Q: What does r²SCAN+U give for BaSr2Y2Cu2PtO10 (Cm)?
A: The magnetization M is 0.00 μB/atom.

Task: estimate the r²SCAN result for Sc3FeCo2 (P4/mmm).
Answer: m(Fe) 2.79 μB and m(Co) 1.20 μB

Q: What does r²SCAN give for BiRe3O12 (R3c)?
A: The Bi 6s PDOS per atom integrated over occupied states is 1.8, the VBM-referenced center of mass of the occupied Bi 6s partial DOS is -7.29 eV, the Bi 6p PDOS per atom integrated over occupied states is 1.0, the VBM-referenced center of mass of the occupied Bi 6p partial DOS is -4.39 eV, the Re 5d PDOS per atom integrated over occupied states is 3.9 and the VBM-referenced center of mass of the occupied Re 5d partial DOS is -4.20 eV.

Task: estimate the r²SCAN+rVV10 shifted to the HSE06 gap result for Rb2HfBr2Cl4 (I4/mmm).
Answer: static refractive index n(0) 1.80, electronic dielectric constant 3.23, refractive index n (λ = 589 nm) 1.84, Δn(λ → ∞) 0.037, refractive-index anisotropy at 589 nm 0.044 and Abbe's number 29